Calculated properties

DFT-HSE06 gives an O vacancy with added NH near the interface of amorphous SiO2 on amorphous InGaZnO4 (model 2) (1.2 Å into the amorphous InGaZnO4 from interface 1) (remark: one site in one model; not checked against measurements) an E_B vs. free NH radical, positive if bound, constant charge +1 of 3.57 eV and an E_B vs. free NH radical, positive if bound, constant charge 0 of 5.23 eV. DFT-HSE06 gives an O vacancy with added NH near the a-HfO2/a-In2O3 interface (within non-crystalline HfO2, 0.0 Å from interface no. 1) (remark: one site in one model; a lower structure may be missing; the passivant doesn't stay bonded at the defect; includes a wider rearrangement of the stack; its depth differs with its charge; not checked against measurements) a NH binding energy E_b (free-radical reference, E_F at the a-In2O3 VBM, positive = bound) of 5.17 eV and a NH binding energy E_b (vs. free radical, positive = bound, E_F at a-In2O3 midgap) of 3.13 eV. HISS predicts that an O vacancy with added NH near the interface of amorphous Al2O3 on amorphous InGaZnO4 (5.1 Å into the amorphous Al2O3 from interface 1) (remark: one site in one model; not checked against measurements) has an E_B vs. free NH radical, positive if bound, constant charge 0 of 7.08 eV.